First-principles data

compound & symmetry & case & functional & remark & result \\
\hline
Na3MnCAsO7 & P21/m & - & PBE & doubtful & hole eff. mass (directional harmonic avg.) 1.949 m_e \\
monoclinic In$_2$Ga$_4$AsP$_5$ & Cm & - & PBEsol & - & hole eff. mass (directional harmonic avg.) 0.158 m_e; ΔH$_{mix}$ relative to InGa$_2$P$_3$ (Cm) and InGa$_2$As$_3$ (Cm) 4.355 meV/atom \\
monoclinic ordered AlSb$_{0.25}$P$_{0.25}$As$_{0.5}$ & Pm & - & PBE+D3 & doubtful & hole eff. mass (directional harmonic avg.) 0.363 m_e \\
triclinic Fe$_4$SbAs$_3$S$_4$ & P1 & - & PBE & doubtful & hole eff. mass (directional harmonic avg.) 1.553 m_e \\
tetragonal ordered Cd$_{0.5}$Mg$_{0.25}$Zn$_{0.25}$Te & P-42m & - & RPBE & - & hole eff. mass (directional harmonic avg.) 0.236 m_e; ΔH$_{mix}$ relative to CdZnTe$_2$ (P-4m2) and CdMgTe$_2$ (P-4m2) 2.341 meV/atom \\
monoclinic Tl$_2$ZnICl$_3$ & P2$_1$ & - & PBE & doubtful & hole eff. mass (directional harmonic avg.) 2.508 m_e \\
monoclinic Na$_6$I$_5$Cl & C2/m & - & PBEsol & - & hole eff. mass (directional harmonic avg.) 0.832 m_e; ΔH$_{mix}$ relative to NaCl (Fm-3m) and NaI (Fm-3m) 16.00 meV/atom \\
Li2NbBiO6 & R-3 & - & PBE & - & hole eff. mass (directional harmonic avg.) 2.130 m_e \\
CrMoO6 & Pm & - & PBE+U & doubtful & hole eff. mass (directional harmonic avg.) 2.226 m_e \\
β-zirconium nitride chloride & - & sheet, 2 layers thick & LDA (VWN) & - & hole eff. mass (directional harmonic avg.) 1.617 m_e \\
tetragonal Cu$_2$GaBSe$_4$ & I-4 & - & PBE+D3(BJ) & - & hole eff. mass (directional harmonic avg.) 0.339 m_e; Voigt–Reuss–Hill shear modulus 33.69 GPa; polycrystalline Young's modulus (Hill) 88.48 GPa; C$_{11}$ 110.2 GPa; C$_{12}$ 63.14 GPa \\
cubic ordered K$_{0.5}$Li$_{0.5}$Ta$_{0.5}$Nb$_{0.5}$O$_3$ & F-43m & - & MS2 & doubtful & hole eff. mass (directional harmonic avg.) 1.544 m_e \\
monoclinic germanium phosphide & - & - & rev-vdW-DF2 & - & hole eff. mass (directional harmonic avg.) 0.283 m_e \\
2H-cadmium iodide & P-3m1 & sheet, 2 layers thick & PBEsol+D3(BJ) & - & hole eff. mass (directional harmonic avg.) 0.519 m_e \\
cubic ordered AlAs$_{0.75}$P$_{0.25}$ & P-43m & - & LAK & - & hole eff. mass (directional harmonic avg.) 0.305 m_e; Voigt–Reuss–Hill shear modulus 50.35 GPa; polycrystalline Young's modulus (Hill) 124.3 GPa; maximum zone-centre phonon frequency ω$_{max}$ of the modelled cell 405.3 cm^-1; ΔH$_{mix}$ relative to AlAs (F-43m) and AlP (F-43m) 7.232 meV/atom; ν$_H$ 0.234 \\
WMoSe4 & Pmma & sheet, 2 layers & r2SCAN+rVV10 & - & hole eff. mass (directional harmonic avg.) 1.345 m_e \\
monoclinic Sn$_2$PtS$_3$Se$_3$ & Cm & - & r2SCAN+rVV10 & - & hole eff. mass (directional harmonic avg.) 0.654 m_e \\
monoclinic ordered InTe$_{0.5}$Se$_{0.25}$S$_{0.25}$ & Pm & sheet, 2 layers thick & r2SCAN+SOC & - & hole eff. mass (directional harmonic avg.) 1.839 m_e \\
cubic Al$_4$P$_3$N & P-43m & - & PBE & - & hole eff. mass (directional harmonic avg.) 0.409 m_e; Voigt–Reuss–Hill shear modulus 57.64 GPa; polycrystalline Young's modulus (Hill) 144.4 GPa; maximum zone-centre phonon frequency ω$_{max}$ of the modelled cell 499.1 cm^-1; ν$_H$ 0.253; empirically estimated Vickers hardness 8.704 GPa \\
monoclinic InAlO$_3$ & C2/m & - & PBEsol & doubtful & hole eff. mass (directional harmonic avg.) 5.629 m_e \\
CaPbTi2O5S & Amm2 & - & PBE & doubtful & hole eff. mass (directional harmonic avg.) 1.037 m_e \\
triclinic ordered Al$_{0.625}$In$_{0.375}$P$_{0.5}$As$_{0.5}$ & P1 & - & RPBE & - & hole eff. mass (directional harmonic avg.) 0.257 m_e \\
Ba2SrSi6N2O12 & P3 & - & WC & - & hole eff. mass (directional harmonic avg.) 1.957 m_e \\
rhombohedral BiSbI$_6$ & R3 & sheet, 1-layer & PBE+D3(BJ) & - & hole eff. mass (directional harmonic avg.) 1.667 m_e \\
cubic ordered Mg$_{0.5}$Cd$_{0.5}$In$_2$O$_4$ & F-43m & - & PBE & doubtful & hole eff. mass (directional harmonic avg.) 7.513 m_e \\
trigonal ordered In$_{0.5}$Al$_{0.5}$P & P3m1 & - & PBEsol & - & hole eff. mass (directional harmonic avg.) 0.296 m_e \\
hexagonal ordered Cs$_{0.5}$Rb$_{0.5}$ZnBr$_3$ & P-6m2 & - & PBEsol & doubtful & hole eff. mass (directional harmonic avg.) 0.996 m_e \\
Sc3B5N8 & Cm & - & r²SCAN & doubtful & hole eff. mass (directional harmonic avg.) 1.238 m_e \\
rhombohedral ordered Na$_{0.5}$Li$_{0.5}$TaO$_3$ & R3 & - & PBEsol & doubtful & hole eff. mass (directional harmonic avg.) 2.157 m_e \\
orthorhombic BaCa$_2$As$_2$ & Cmc2$_1$ & - & PBEsol & - & hole eff. mass (directional harmonic avg.) 0.359 m_e; Voigt–Reuss–Hill shear modulus 21.01 GPa; polycrystalline Young's modulus (Hill) 53.45 GPa \\
TiBrCl3 & P1 & - & LDA & doubtful & hole eff. mass (directional harmonic avg.) 1.384 m_e \\
GaAl2AsSb2 & Imm2 & - & PBEsol & - & hole eff. mass (directional harmonic avg.) 0.120 m_e; Voigt–Reuss–Hill shear modulus 32.09 GPa; polycrystalline Young's modulus (Hill) 81.22 GPa; ν$_H$ 0.266; empirically estimated Vickers hardness 4.845 GPa \\